Au2RuTe3 (C2/m) | the learned potential PET-MAD, at its own relaxed structure and not DFT's | V_0 (MLIP-relaxed structure): 27.79 Å³ per atom | ML-potential energy of formation for structures optimised with the same potential: -0.050 eV atom⁻¹ | energy relative to competing phases from a machine-learning potential at its own optimized geometries: 180 meV/atom
IrYB (#198) | the learned potential PET-MAD, at its own relaxed structure and not DFT's | V_0 (MLIP-relaxed structure): 16.34 Å³ per atom | ML-potential energy of formation for structures optimised with the same potential: -0.820 eV atom⁻¹ | energy relative to competing phases from a machine-learning potential at its own optimized geometries: 3 meV/atom
VSc2CoN4 (#13) | the learned potential PET-OMATPES, at its own relaxed structure and not DFT's | V_0 (MLIP-relaxed structure): 9.80 Å³ per atom | ML-potential energy of formation for structures optimised with the same potential: -1.254 eV atom⁻¹ | energy relative to competing phases from a machine-learning potential at its own optimized geometries: 157 meV/atom
Zr2S5 (#137) | the learned potential PET-MAD, at its own relaxed structure and not DFT's | V_0 (MLIP-relaxed structure): 17.66 Å³ per atom | ML-potential energy of formation for structures optimised with the same potential: -1.309 eV atom⁻¹ | energy relative to competing phases from a machine-learning potential at its own optimized geometries: 271 meV/atom
CuTaSe3 (P21/m) | the learned potential PET-MAD, at its own relaxed structure and not DFT's | V_0 (MLIP-relaxed structure): 23.43 Å³ per atom | ML-potential energy of formation for structures optimised with the same potential: -0.706 eV atom⁻¹ | energy relative to competing phases from a machine-learning potential at its own optimized geometries: 9 meV/atom
Al6Sr3P (#221) | the learned potential PET-MAD, at its own relaxed structure and not DFT's | V_0 (MLIP-relaxed structure): 25.94 Å³ per atom | ML-potential energy of formation for structures optimised with the same potential: -0.350 eV atom⁻¹ | energy relative to competing phases from a machine-learning potential at its own optimized geometries: 168 meV/atom
HfYSbO5 (#14) | the learned potential PET-MAD, at its own relaxed structure and not DFT's | V_0 (MLIP-relaxed structure): 12.91 Å³ per atom | ML-potential energy of formation for structures optimised with the same potential: -3.008 eV atom⁻¹ | energy relative to competing phases from a machine-learning potential at its own optimized geometries: 126 meV/atom
Al3IrMo (#166) | the learned potential PET-MAD, at its own relaxed structure and not DFT's | V_0 (MLIP-relaxed structure): 15.23 Å³ per atom | ML-potential energy of formation for structures optimised with the same potential: -0.556 eV atom⁻¹ | energy relative to competing phases from a machine-learning potential at its own optimized geometries: 95 meV/atom
Al4Ca4C7 (#10) | the learned potential PET-MAD, at its own relaxed structure and not DFT's | V_0 (MLIP-relaxed structure): 14.03 Å³ per atom | ML-potential energy of formation for structures optimised with the same potential: -0.254 eV atom⁻¹ | energy relative to competing phases from a machine-learning potential at its own optimized geometries: 62 meV/atom
Ba2CuBO5 (P21) | the learned potential PET-MAD, at its own relaxed structure and not DFT's | V_0 (MLIP-relaxed structure): 15.41 Å³ per atom | ML-potential energy of formation for structures optimised with the same potential: -2.386 eV atom⁻¹ | energy relative to competing phases from a machine-learning potential at its own optimized geometries: 49 meV/atom
Co4B4Te (#15) | the learned potential PET-OMATPES, at its own relaxed structure and not DFT's | V_0 (MLIP-relaxed structure): 11.20 Å³ per atom | ML-potential energy of formation for structures optimised with the same potential: -0.160 eV atom⁻¹ | energy relative to competing phases from a machine-learning potential at its own optimized geometries: 114 meV/atom
Be2GeO4 (#33) | the learned potential PET-MAD, at its own relaxed structure and not DFT's | V_0 (MLIP-relaxed structure): 9.22 Å³ per atom | ML-potential energy of formation for structures optimised with the same potential: -2.452 eV atom⁻¹ | energy relative to competing phases from a machine-learning potential at its own optimized geometries: 51 meV/atom